Simulation summary

Ruddlesden-Popper distrontium titanate, +1.5% biaxial strain in the (001) plane; mBJ (remark: doubtful); mean electron mass 0.85 electron masses